The (100) surface of rutile VO2 in P42/mnm (11.4 Å film) was studied in r2SCAN+rVV10 (remark: doubtful), where its electron work function equals 5.8 eV. Experiment gives VO2 (P21/c) a work function of 4.81 eV.

Within PBE, the (100) surface plane of RhIr3 in I4/mmm, tetragonal (slab thickness = 5.7 Å) is found to have an electron work function of 5.4 eV.

The (11-20) surface plane of Al3CuAg in P3m1, trigonal (slab thickness = 8.4 Å) was studied in PBEsol, where its electron work function equals 4.5 eV.

Within PBE, the (100) surface of TiNbO4 in Cmmm (16.6 Å film) is found to have an electron work function of 4.7 eV.

Within LDA, the (010) surface plane of MnVB2 in Amm2, orthorhombic (slab thickness = 4.5 Å) (remark: doubtful) is found to have an electron work function of 4.6 eV.

The (111) surface plane of L12 Pt3V (slab thickness = 6.7 Å) was studied in PBE (remark: doubtful), where its electron work function equals 5.2 eV.

Within BLYP, the (001) surface plane of rocksalt scandium bismuthide in Fm-3m, cubic (slab thickness = 8.9 Å) is found to have an electron work function of 3.5 eV.

The (110) surface plane of NbTa2C3 in I4/mmm, tetragonal (slab thickness = 9.0 Å) was studied in PBE, where its electron work function equals 3.5 eV.

Within PBE, the (001) surface of Sn4Ge3 in C2/m (6.1 Å film) is found to have an electron work function of 4.0 eV.

Within LDA, the (100) surface of TiSi in Cmmm (10.9 Å film) is found to have an electron work function of 4.1 eV.

The (001) surface plane of Nb (niobium metal) (slab thickness = 9.9 Å) was studied in rev-vdW-DF2, where its electron work function equals 3.7 eV. In the lab, the (001) surface of Nb (Im-3m) shows a work function of 4.02 eV (bcc, single crystal, (001) face).

Within PBEsol, Se incorporated on the Cl sublattice (Se_Cl) in a sheet of VOCl (vanadium(III) oxide chloride) (12.5% Se-doped) (remark: doubtful) is found to have an electron work function of 5.3 eV.

A (110)-oriented slab of Al2NiCo (thickness of about 10 Å, with substitution of the outermost Al by In) was studied in PBE, where its electron work function equals 4.1 eV.

Within LDA, a (11-20)-oriented slab of Sn5Ba (~8 Å thick) is found to have an electron work function of 3.9 eV.

Within RPBE+D3, the (100) surface plane of Sn5Li2 in P4/mbm, tetragonal (slab thickness = 10.2 Å) is found to have an electron work function of 3.7 eV.

Within LDA, a sheet of TlGaSSe in P3m1 (4 layers) (remark: doubtful) is found to have an electron work function of 4.5 eV.

Within WC, the (001) surface plane of MoW2Si6 in C222, orthorhombic (slab thickness = 19.8 Å) is found to have an electron work function of 4.2 eV.

The (010) surface plane of WCrB2 in Amm2, orthorhombic (slab thickness = 6.1 Å) was studied in PBE (remark: doubtful), where its electron work function equals 4.7 eV.

Within PBE, the (11-20) surface plane of Al2Cu3Co in R-3m, rhombohedral (slab thickness = 5.8 Å) is found to have an electron work function of 4.2 eV.

The (110) surface plane of Heusler Co2FeGe (slab thickness = 8.0 Å) was studied in PBEsol, where its electron work function equals 4.8 eV.

Within PBEsol, the (010) surface plane of AlNi2As in Pmc21, orthorhombic (slab thickness = 5.6 Å) is found to have an electron work function of 4.6 eV.

The (100) surface plane of NiCoHfSi2 in I-4m2, tetragonal (slab thickness = 5.6 Å) was studied in PBE, where its electron work function equals 4.6 eV.

Within r²SCAN, the (010) surface plane of PtHfSi2 in Pmn21, orthorhombic (slab thickness = 11.4 Å) is found to have an electron work function of 3.9 eV.

Within PBEsol, the (100) surface plane of ordered W0.5Mo0.5Si2 in C2/m, monoclinic (slab thickness = 15.7 Å) is found to have an electron work function of 4.5 eV.

The (010) surface plane of Co2FeMn in Immm, orthorhombic (slab thickness = 6.1 Å) was studied in PBEsol, where its electron work function equals 4.6 eV.

Within rSCAN, a (110)-oriented slab of ZnCu (~8 Å thick) is found to have an electron work function of 4.8 eV.

The (100) surface plane of IrNiSi2 in Pmn21, orthorhombic (slab thickness = 3.4 Å) was studied in r²SCAN, where its electron work function equals 4.6 eV.

Within LDA, the (001) surface plane of W2TaSi6 in Fmmm, orthorhombic (slab thickness = 20.7 Å) is found to have an electron work function of 4.6 eV.

Within rev-vdW-DF2, the (100) surface plane of NbAs (niobium arsenide) in I41md, tetragonal (slab thickness = 5.2 Å) is found to have an electron work function of 4.6 eV.

Within LDA, the (001) surface plane of rocksalt zirconium mononitride in Fm-3m, cubic (slab thickness = 13.7 Å) is found to have an electron work function of 2.4 eV. In experiments on ZrN (Fm-3m), the work function is 3.9 eV.

Within PBE, the (111) surface plane of L12 Fe3Ge (slab thickness = 8.3 Å) is found to have an electron work function of 4.6 eV.

A (001)-oriented slab of Cu5Au (roughly 13 Å in thickness, a {111} face of the cubic parent, outermost copper substituted with nickel) was studied in LDA, where its electron work function equals 5.4 eV.